According to WC, neutral N in an interstitial position (N_{i}) in MoTa (P4mm) (24-atom cell, Ta-rich growth conditions) (remark: doubtful: it includes the strain energy of another functional's geometry) has a formation energy of -2.52 eV.
At the PBEsol level, a neutral Cd vacancy (site 1 of 2) in Cd2HgZn3Te6 (Pm) (24-atom cell, from the pure elements) shows a formation energy of 2.18 eV.
At the optPBE-vdW level, a neutral Hf monovacancy (V_{Hf}) (6-fold site) in Co4Hf3Si4 (Immm) (supercell size: 33 atoms, reference: pure elements) (remark: doubtful: it includes the strain energy of another functional's geometry) shows a formation energy of 3.24 eV.
At the PBEsol level, a neutral C-on-Cd antisite (C_{Cd}) in CoCdC2O6 (R-3) (supercell size: 40 atoms, reference: pure elements) shows a formation energy of 6.74 eV.
According to r2SCAN, a neutral Ge-on-Ga antisite (Ge_{Ga}) in Ga3RuY3Ge2 (P31m) (supercell size: 27 atoms, reference: pure elements) has a formation energy of 0.26 eV.
According to SevenNet-l3i5 (machine-learned potential), a neutral Te monovacancy (V_{Te}) (site 2 of 2) in WTa2Se4Te2 (P3m1) (supercell size: 36 atoms, reference: pure elements) (remark: doubtful: it includes the strain energy of another functional's geometry) has a formation energy of 1.89 eV.
According to PBEsol, a neutral V-on-Ti antisite (site 1 of 3) in Hf2Ti3VN6 (Pm) (24-atom cell, from the pure elements) (remark: doubtful: it relaxed to a cell whose proportions differ from the given one's by over 8%) has a formation energy of 1.58 eV.
At the r²SCAN+rVV10 level, a neutral Ti monovacancy (V_{Ti}) (site 1 of 2) in CrTi2Zr2N5 (R3m) (supercell size: 40 atoms, reference: pure elements) shows a formation energy of 3.73 eV.